Au3Cu (space group Pm-3m), rhodium dopant on a copper site (RhCu), 1/8 substitution
functional: vdW-DF3-opt1
remark: doubtful: it includes the strain energy of another functional's geometry
energy of substitution: 0.65 eV